With r2SCAN+rVV10, we obtain for HfCl4 adsorbed on a full inhibitor layer of pyridine (bound by pyridine → C5H4N* + ½ H2; 4.5 per nm²) on clean TiN(100) (1.78 nm² supercell) a shortest hafnium–hydrogen distance, from the molecule to an inhibitor of 2.91 Å, a z-position of the precursor Hf relative to the top heavy atom of the undisturbed layer of 2.8 Å and a net Bader charge of the adsorbed molecule of -0.10 e.
With r2SCAN+rVV10, we obtain for HfCl4 adsorbed on a full inhibitor layer of butanethiol (bound by BuSH → C4H9S* + ½ H2; 5.7 per nm²), less one molecule per cell, on clean (0001) facet of Ru (1.57 nm² supercell) a shortest hafnium–hydrogen distance, from the molecule to an inhibitor of 3.49 Å, a z-position of the precursor Hf relative to the top heavy atom of the undisturbed layer of 1.9 Å and a net Bader charge of the adsorbed molecule of -0.03 e.
With r2SCAN+rVV10, we obtain for HfCl4 adsorbed on a full inhibitor layer of butanethiol (bound by BuSH + OH* → C4H9S* + H2O; 5.7 per nm²) on wz-CoO(0001) with 5.7 bridging OH nm⁻², as a model of the native oxide on cobalt (1.40 nm² supercell) a shortest hafnium–hydrogen distance, from the molecule to an inhibitor of 2.86 Å, a z-position of the precursor Hf relative to the top heavy atom of the undisturbed layer of 3.4 Å and a net Bader charge of the adsorbed molecule of 0.00 e.
With r2SCAN+rVV10, we obtain for tetrakis(tert-butoxo)hafnium adsorbed on a full inhibitor layer of pyridine (bound by pyridine → C5H4N* + ½ H2; 4.7 per nm²), less one molecule per cell, on clean (111) facet of Cu (1.48 nm² supercell) a shortest hafnium–hydrogen distance, from the molecule to an inhibitor of 3.22 Å, a z-position of the precursor Hf relative to the top heavy atom of the undisturbed layer of 3.2 Å and a net Bader charge of the adsorbed molecule of -0.01 e.
With r2SCAN+rVV10, we obtain for HfCl4 adsorbed on a full inhibitor layer of 3-hexyne (bound by hexyne → C6H9* + ½ H2; 3.0 per nm²) on clean (111) facet of Pt (1.67 nm² supercell) a shortest hafnium–hydrogen distance, from the molecule to an inhibitor of 3.28 Å, a z-position of the precursor Hf relative to the top heavy atom of the undisturbed layer of 2.1 Å and a net Bader charge of the adsorbed molecule of 0.00 e.
Calculations on tetrakis(dimethylamido)hafnium adsorbed on a full inhibitor layer of butylphosphonic acid (bound by BuPO3H2 + OH* → PC4H10O3* + H2O; 5.4 per nm²) on a-Al2O3 with an OH site density of 7.2 sites/nm² (1.11 nm² supercell) with r2SCAN+rVV10 (remark: one patch of a glass that a learned potential made; the reference layer relaxed to a lower form; the slab has a lower form) yield a shortest hafnium–hydrogen distance, from the molecule to an inhibitor of 2.97 Å, a z-position of the precursor Hf relative to the top heavy atom of the undisturbed layer of 1.3 Å and a net Bader charge of the adsorbed molecule of 0.02 e.
Calculations on tetrakis(dimethylamido)hafnium adsorbed on a full inhibitor layer of pivalic acid (bound by tBuCOOH + OH* → C5H9O2* + H2O; 2.8 per nm²) on a-SiO2 with an OH site density of 4.1 sites/nm² (1.45 nm² supercell) with r2SCAN+rVV10 (remark: one patch of a glass that a learned potential made; the slab has a lower form) yield a shortest hafnium–hydrogen distance, from the molecule to an inhibitor of 3.15 Å, a z-position of the precursor Hf relative to the top heavy atom of the undisturbed layer of 0.8 Å and a net Bader charge of the adsorbed molecule of 0.03 e.
Calculations on HfCl4 adsorbed on a full inhibitor layer of butanethiol (bound by BuSH → C4H9S* + ½ H2; 5.9 per nm²) on clean (110) facet of Mo (1.54 nm² supercell) with r2SCAN+rVV10 yield a shortest hafnium–hydrogen distance, from the molecule to an inhibitor of 2.86 Å, a z-position of the precursor Hf relative to the top heavy atom of the undisturbed layer of 3.4 Å and a net Bader charge of the adsorbed molecule of -0.07 e.
Calculations on HfCl4 adsorbed on a full inhibitor layer of (dimethylamino)trimethylsilane (bound by SiMe3(NMe2) → SiC5H14N* + ½ H2; 2.0 per nm²) on clean (110) facet of W (1.48 nm² supercell) with r2SCAN+rVV10 (remark: it binds more strongly between the inhibitors) yield a shortest hafnium–hydrogen distance, from the molecule to an inhibitor of 3.19 Å, a z-position of the precursor Hf relative to the top heavy atom of the undisturbed layer of 1.9 Å and a net Bader charge of the adsorbed molecule of -0.05 e.